Compound; Symmetry; Case; Theory; Remark; Result
glassy In2O3; -; O atom (bonded to 4 In at 2.13 to 2.31 Å), melt-quench model no. 4, without defects; DFT-r2SCAN; "such values missed their lab check; a learned potential made the glass"; "quadrupole coupling C_Q of ¹⁷O 1.95 MHz; field-gradient asymmetry η 0.83"
amorphous Ta2O5 with 4.7 OH/nm²; -; "reaction C3H9Si* + H2 → C3H10Si + H* at a full inhibitor layer of (dimethylamino)trimethylsilane (bound by SiMe3(NMe2) + H* → SiC3H9* + C2H7N; 3.9 per nm²), cell footprint 1.27 nm²"; HSE06-D3(BJ)//r2SCAN+rVV10; "r2SCAN+rVV10 missed its lab check on layers' densities and losses; one patch of a glass that a learned potential made; the slab has a lower form"; "activation barrier (from the adsorbed state) 2.32 eV; transition-state energy (relative to the separated reactants) 2.25 eV; reaction energy (from the separated reactants to the adsorbed products) 0.85 eV; reaction energy (from the separated reactants to the separated products) 1.49 eV; reaction energy (from the separated reactants to the separated products, with the surface annealed) 1.31 eV; desorption energy of the gaseous product 0.64 eV"
gas-phase negative ion formation via e⁻ + CFI2 → CFI⁻ + I; -; -; B2GP-PLYP-D3(BJ)//ωB97X-D3(BJ); not checked against measurements; thermochemical threshold energy at 0 K -0.11 eV
TiN; Fm-3m, cubic; vacancy-mediated Au diffusion, substituting for N, as a complex with a vacant N site; optB86b-vdW on r2SCAN geometries; the same calculation in r2SCAN missed its lab check; activation energy of diffusion at a fixed vacancy concentration 3.40 eV
ZrB2; P6/mmm, hexagonal; structure type AlB2, shear plane (10-11), shear direction [-12-10], other σij = 0; DFT-r2SCAN; -; "strain energy (at 1.4% shear strain) 1.6 meV/atom; strain energy (at 3.5% shear strain) 10.1 meV/atom; strain energy (at 7% shear strain) 40.2 meV/atom; strain energy (at 10.5% shear strain) 89.1 meV/atom; strain energy (at 14% shear strain) 154.5 meV/atom; strain energy (at 17.5% shear strain) 233.8 meV/atom"
Si DB backed by three C atoms near the 4H-SiC(11-20)/SiO2 interface; -; 0.8 Å into the 4H-SiC from interface 2, total charge +1, reaction: Si-H + H in a bond of the channel → bare Si + H2; DFT-r2SCAN; "one path at one site in one model; an end point may not be fully relaxed; a higher saddle may be missing; more than one step, with one saddle converged; the same calculation in HSE06 missed its lab check"; energy of the transition state relative to the neutral dangling bond alone, H2 in the gas and a hole at the valence edge of 4H-SiC 0.41 eV
RP Ca2TiO4; -; stress-free, space group Pbca, the ideal Ruddlesden-Popper cell's axes a ≤ b, single domain at 0 K and fixed strain; DFT-PBEsol; the same calculation in r2SCAN+rVV10 missed its lab check; "lowest principal static permittivity 18.6; middle principal static permittivity 78.2; highest principal static permittivity 94.3"
adsorbed Cl atom on NiAl(110) with mixed Al–Ni termination; -; -; rev-vdW-DF2; -; "zero-point energy change on adsorption 0.02 eV; net Bader charge on the adsorbate -0.70 e; work function change on adsorption (one adsorbate per 0.94 nm²) 0.01 eV; highest harmonic wavenumber of the adsorbate 219 cm-1"
intact O2 molecule in the interstitial space of amorphous In–Ga–Zn oxide (In/Ga/Zn = 2/1/2); -; void-adjacent site, q = 0 geometry: triplet O2, d(O–In) = 2.57 Å, no metal bond on the second O; DFT-r2SCAN; "a learned potential made the glass; not checked against measurements, and a related check on crystals missed; one site in one model"; effective correlation energy U 0.51 eV
the reaction NH3* → NH2* + H* on Ru(0001) precovered with 1.9 (Cp) per nm²; -; 1.59 nm² cell; rev-vdW-DF2; "this method missed its lab check on clean surfaces' barriers; the clean surface's cell may differ in width"; energy of the transition state less that on the clean surface, both relative to the gas 0.23 eV
a-In–Ga–Zn–O with cation ratio In:Ga:Zn = 5:1:6; -; "In atom (bonded to 5 O; to 6 O without the defect; 2.66 Å from the defect) at an O vacancy (charge 0; the missing O was bonded to 2 In, 1 Ga and 1 Zn; nearest metals Ga at 1.6 Å, In at 1.8 Å, Zn at 2.3 Å, In at 2.7 Å and In at 3.5 Å)"; HSE06 on r2SCAN geometries; "such values missed their lab check, which had only other elements; a learned potential made the glass"; quadrupole coupling C_Q of ¹¹⁵In -302 MHz
aqueous cleavage of the Si-O bond of Si(OH)-O at a corner of the cube Si8O12, whose other corners bear H (a cluster model of SiO2) by water; -; 3 additional explicit water molecules, pure water, associative mechanism; LC-ωPBE-D3(BJ)/SMD//B3LYP-D4; this method missed its lab check; "Gibbs energy of the reactant complex relative to the separated reactants (25 °C) 12.5 kJ/mol; Gibbs energy of the first transition state relative to the separated reactants (Si-O forms, 25 °C) 59.0 kJ/mol; Gibbs energy of the intermediate relative to the separated reactants (adduct, 25 °C) 57.4 kJ/mol; Gibbs energy of the second transition state relative to the separated reactants (Si-O breaks and 4 H transfers, 25 °C) 96.0 kJ/mol; Gibbs energy of the product complex relative to the separated reactants (25 °C) 19.3 kJ/mol"
CH2CHCH2(ads) → CH2CH(ads) + CH2(ads) on δ-Ni2Si(100) with Ni termination, axes b < a < c; -; -; harmonic transition-state theory on r2SCAN+rVV10//rev-vdW-DF2; the same calculation in rev-vdW-DF2 missed its lab check on barriers; "log10 of the forward rate constant in s⁻¹ (200 °C) 0.4; log10 of the forward rate constant in s⁻¹ (300 °C) 2.5; log10 of the forward rate constant in s⁻¹ (400 °C) 4.0; log10 of the backward rate constant in s⁻¹ (300 °C, per site at unit coverages) 8.7"
a single Ta adatom at a close-packed step of Mo(110); -; -; transition-state theory on PBEsol with r2SCAN+rVV10's prefactor; the same calculation in r2SCAN+rVV10 missed its lab check on barriers; "rate per path of hopping on the terrace (25 °C) 430 s⁻¹; rate per path of hopping on the terrace (100 °C) 35000 s⁻¹; rate per path of hopping on the terrace (250 °C) 5.3e+06 s⁻¹; rate per path of hopping on the terrace (400 °C) 8.5e+07 s⁻¹"
bare Cu(111); -; "C atom (bonded to H, C and N; 3.0 Å above the adsorbate-free surface's top heavy atom) of intact adsorbed imidazole, coverage 1.14 per nm²"; PBEsol ΔSCF on r2SCAN+rVV10 geometries; "not checked against measurements; the hole is probably overscreened in this small cell"; core-level C 1s binding-energy shift (relative to C bonded to H, C and N in gaseous imidazole, 1.37 and 1.37 Å from its heavy neighbours, after adding the adsorbate-free surface's work function) -0.21 eV
ZnSe; -; B replacing Se (B_Se); DFT-HSE06; -; "distance from the B atom to its nearest neighbour, Zn (charge -2) 2.02 Å; displacement of the B atom from the lattice site (charge -2) 0.07 Å"